crystal, symmetry, theory, result, experimental value
SrAl2P2, P63/mmc, r2SCAN+rVV10, volumetric mass density 2.99 g/cm^3; energy above the convex hull of competing phases 52 meV atom⁻¹; cohesive energy 4.17 eV per atom, -
CaPtH6, F-43m, r2SCAN+rVV10, volumetric mass density 4.57 g/cm^3; energy above the convex hull of competing phases -18 meV atom⁻¹; cohesive energy 3.26 eV per atom, -
RbAu, Cmcm, r2SCAN+rVV10, volumetric mass density 6.78 g/cm^3; energy above the convex hull of competing phases -4 meV atom⁻¹; cohesive energy 2.58 eV per atom, "RbAu (CsCl type, Pm-3m): density 6.78 g/cm³"
BaTeS3, Pnma, r2SCAN, volumetric mass density 4.12 g/cm^3; energy above the convex hull of competing phases -44 meV atom⁻¹; cohesive energy 3.70 eV per atom, -
KBaTeBr, R3m, r2SCAN, volumetric mass density 3.85 g/cm^3; energy above the convex hull of competing phases 82 meV atom⁻¹, -
B3 silver fluoride, -, r2SCAN, volumetric mass density 5.50 g/cm^3; cohesive energy 2.88 eV per atom, "AgF (Fm-3m): cohesive energy 136 kcal/mol (six-coordinate structure); AgF (rock salt (B1), Fm-3m): density 7.076 g/cm³"
Zr2Nb2MoAl, Cmcm, r2SCAN, volumetric mass density 7.16 g/cm^3; cohesive energy 5.78 eV per atom; D(E_F) 1.127 per eV per atom, -
NaLaBiSb, P4/nmm, r2SCAN+rVV10, volumetric mass density 6.75 g/cm^3; energy above the convex hull of competing phases 57 meV atom⁻¹; cohesive energy 3.57 eV per atom; D(E_F) 0.14 per eV per atom, -
CsI3Cl2, Amm2, r2SCAN+rVV10, volumetric mass density 4.15 g/cm^3; cohesive energy 2.18 eV per atom, -
Hg2SnCl6, C2/m, r2SCAN, volumetric mass density 4.89 g/cm^3; energy above the convex hull of competing phases 46 meV atom⁻¹; cohesive energy 2.22 eV per atom, -
Li2BaBr4, I-42m, r2SCAN+rVV10, volumetric mass density 3.95 g/cm^3; cohesive energy 3.58 eV per atom, -
AuSnAs, P213, r2SCAN+rVV10, volumetric mass density 9.88 g/cm^3; energy above the convex hull of competing phases -13 meV atom⁻¹; cohesive energy 3.55 eV per atom; D(E_F) 0.25 per eV per atom, -